Within ωB97X-D3(BJ), gaseous TiCl4(py)⁺ (doublet, cation of: tetrachloro(pyridine)titanium) is found to have a largest Cl-Ti-N angle of 149 degrees.